DFT results

formula & system & functional & remark & segregation energy relative to the same defect in bulk MoSi$_{2}$ (negative = favourable) [eV] \\
\hline
diffusion of the pair of substitutional Mn and a vacancy on Si sites along the (114)[1-10] symmetric tilt grain boundary in C11b MoSi2 & - & RPBE & not checked against measurements & -3.63 \\
diffusion of the interstitial N along the coincidence interface of tetragonal MoSi2(110) with two sheets of graphene & 4:13 interface supercell, layers twisted by 13.9°, graphene lattice strained 2.1% and 1.8% & rev-vdW-DF2 & the same calculation in r2SCAN missed its lab check; an idealized interface & -3.82 \\
diffusion of the pair of substitutional Ti and a vacancy on Si sites along the coincidence interface of tetragonal MoSi2(110) with Ti-terminated TiN(111) & 4:9 coincidence cell, rotation angle 0.1°, TiN strained by 0.9% and 0.6% & r2SCAN & this method missed its lab check; an idealized interface & -0.85 \\